First-principles data

PET-OMAD-S (machine-learned potential) gives Pb$_2$Ge$_2$C (space group Cm) a volume of 23.1 Å³/atom.

SevenNet-0 (machine-learned potential) predicts that Ga$_3$YTe$_4$ (space group I422) has a volume of 28.1 Å³/atom.